First-principles data

* aluminum nitride AlN, Be_Al–Si_Al, charge +1, spin 1/2, about Cs symmetry, nucleus: N with 4 Al at 1.89 to 1.90 Å, 2.89 Å from the atom with the most spin, mean of 2 alike: r²SCAN on HSE06 geometries quadrupolar coupling constant CQ for nitrogen-14 0.24 MHz, spin density integrated over the atom's Voronoi cell 0.049 electrons
* BN (F-43m), Mg on B's site next to Mg on B's site, charge 0, spin 1, about C2v symmetry, nucleus: N with 2 B at 1.46 to 1.47 Å and 2 Mg at 1.86 Å, with the most spin: HSE (remark: probably depends on the cell's size; the sign means little, as η is near 1) quadrupolar coupling constant CQ for nitrogen-14 -3.25 MHz, asymmetry parameter η 0.90
* wurtzite GaN (P63mc), P on N's site next to interstitial Be, charge +1, spin 1/2, about Cs symmetry, nucleus: N with 4 Ga at 1.93 to 1.95 Å, 2.89 Å from the atom with the most spin: r²SCAN on HSE06 geometries (remark: this charge is never the stable one) quadrupolar coupling constant CQ for nitrogen-14 -0.15 MHz, spin density integrated over the atom's Voronoi cell 0.072 electrons